Simulation summary

Formula  Space group  System  Method  Remark  Result
m-hafnium(IV) oxide  -  carbon substitutional on oxygen next to a vacant oxygen site, O sites with 4 Hf ligands, mean bond length 2.20 Å, and 4 Hf ligands, mean bond length 2.20 Å, net spin moment 1 μB when the charge is -1 and 0 μB when it is -2, metastable geometry at charge -1  HISS + one-dimensional multiphonon theory with HSE06 coupling  such values missed their lab check badly, and real capture can be far faster  direct MPE electron capture cross section at 300 K (initial charge -1) 1.2e-17 cm²
monoclinic gallium sesquioxide  -  hafnium substitutional on gallium next to a vacant oxygen site, with the Ga site 6-coordinated by O (⟨d⟩ = 2.00 Å) and the O site 3-coordinated by Ga (⟨d⟩ = 1.87 Å), net spin moment 1 μ_B at q = +2, 0 μ_B at q = +1, q = +2 metastable  r2SCAN + one-dimensional multiphonon theory with HSE06 coupling  one charge is never the lowest (negative U); the pair isn't bound at some charges; from an extrapolated curve; other routes probably dominate; such values missed their lab check badly, and real capture can be far faster  direct MPE electron capture cross section at 300 K (initial charge +2) 1e-14 cm²
HfZrO4  Pc  C on O's site, on the O site with 2 Hf + 2 Zr neighbours at a mean 2.19 Å, net spin 0 μB at charge +4 and 1 μB at charge +3, in a metastable form at charge +4  HISS + one-dimensional multiphonon theory with HSE06 coupling  it has rearranged away from the named sites; from an extrapolated curve; other routes probably dominate; such values missed their lab check badly, and real capture can be far faster  direct MPE electron capture cross section at 300 K (initial charge +4) 3.7e-20 cm²
wurtzite gallium mononitride  -  manganese substitutional on gallium next to the hydrogen interstitial, total spin moment of 4 μB in the +1 charge state and 5 μB in the 0 charge state  r2SCAN + one-dimensional multiphonon theory with HSE06 coupling  from an extrapolated curve; such values missed their lab check badly, and real capture can be far faster  direct multiphonon-emission cross section for valence-band hole capture at 300 K, q = 0 7.9e-15 cm²
theta-aluminum(III) oxide  -  hafnium substitutional on aluminum, 6-coordinate Al site, mean Al–O bond length 1.93 Å, spin-only moments 0 μB (charge +1) and 1 μB (charge 0)  DD-r2SCAN + one-dimensional multiphonon theory with HSE06 coupling  near or past the s-wave limit, so it only shows fast capture; such values missed their lab check badly, and real capture can be far faster  direct MPE electron capture cross section at 300 K (initial charge +1) 3.9e-13 cm²
4H-carborundum  -  silicon-on-carbon antisite defect next to the fluorine interstitial, k-type C site, M = 1 μB (q = +2), M = 0 μB (q = +1), metastable structure at q = +1  HISS + one-dimensional multiphonon theory with HSE06 coupling  one charge is never the lowest (negative U); from an extrapolated curve; other routes probably dominate; such values missed their lab check badly, and real capture can be far faster  direct MPE electron capture cross section at 300 K (initial charge +2) 1.4e-24 cm²
diamond cubic Si  Fd-3m  B on Si's site next to interstitial Si, net spin 1 μB at charge 0 and 0 μB at charge -1  DD-r2SCAN + one-dimensional multiphonon theory with HSE06 coupling  one charge is never the lowest (negative U); from an extrapolated curve; other routes probably dominate; such values missed their lab check badly, and real capture can be far faster  direct multiphonon-emission cross section for valence-band hole capture at 300 K, q = -1 6.1e-19 cm²
antiferrodistortive strontium titanium trioxide  -  iridium substitutional on titanium, total spin moment of 2 μB in the +1 charge state and 1 μB in the 0 charge state  HSE06 + one-dimensional multiphonon theory  the carrier changes its orbital on the way; depends on the cell's size; may include a distortion of the host itself; from an extrapolated curve; other routes probably dominate; such values missed their lab check badly, and real capture can be far faster  direct MPE electron capture cross section at 300 K (initial charge +1) 5.5e-17 cm²; direct MPE electron capture cross section at 150 K (initial charge +1) 4.7e-17 cm²; direct MPE electron capture cross section at 450 K (initial charge +1) 8.4e-17 cm²; direct multiphonon rate coefficient for electron capture at T = 300 K into the defect with initial charge q = +1 6.4e-10 cm³/s; Ea of the electron capture cross section around 300 K, defect initially in charge state +1 0.02 eV